First-principles data

Task: estimate the r²SCAN result for Ni substituting for Fe in Rh2O3(II)-type Fe2O3 [Pbcn] (1 in 16) (remark: doubtful: the moment doesn't fit the electron count, so bands are partly filled on this k-mesh).
Answer: total magnetic moment per cell 56.16 Bohr magnetons and largest on-site spin moment 3.991 Bohr magnetons

Q: What does PBEsol+SOC give for a substitutional Mn impurity at the Si site in SrSi2-type barium silicide (1 out of 16) (remark: doubtful: the moment doesn't fit the electron count, so bands are partly filled on this k-mesh)?
A: The total magnetic moment per cell is 4.103 Bohr magnetons, the largest on-site spin moment is 3.516 Bohr magnetons and the highest atom-resolved orbital moment mL in absolute value is 0.023 Bohr magnetons.

Q: What does PBEsol give for Ge substituting for Al (site 2 of 2) in ScAl2B3N6 [Cm] (1 in 6)?
A: The total magnetic moment per cell is 1 Bohr magnetons and the largest on-site spin moment is 0.155 Bohr magnetons.

Task: estimate the PBEsol result for a substitutional Ge impurity at the W site in wolframite-type magnesium wolframate (1 out of 8).
Answer: total magnetic moment per cell 2 Bohr magnetons and largest on-site spin moment 0.537 Bohr magnetons

Q: What does optB86b-vdW give for a substitutional Mg impurity at the Si site in orthorhombic CuSiO3 (copper(II) metasilicate) [#51] (25% Mg doping) (remark: not the ground state)?
A: The total magnetic moment per cell is 1.999 Bohr magnetons and the largest on-site spin moment is 0.294 Bohr magnetons.

Task: estimate the r²SCAN result for a substitutional Ta impurity at the Ni site in spinel nickel orthogermanate (1 out of 8).
Answer: total magnetic moment per cell 13 Bohr magnetons and largest on-site spin moment 1.632 Bohr magnetons

Task: estimate the LDA result for Cd substituting for Ti in MnTiVSe4 [P1] (1 in 4).
Answer: total magnetic moment per cell 0.074 Bohr magnetons and largest on-site spin moment 4.282 Bohr magnetons

Task: estimate the LDA result for a neutral vacant Zn site (site 2 of 5) in monoclinic CdZn5SSe5 [#8] (36 atoms per supercell) (remark: doubtful).
Answer: total magnetic moment per cell 0.254 Bohr magnetons and largest on-site spin moment 0.071 Bohr magnetons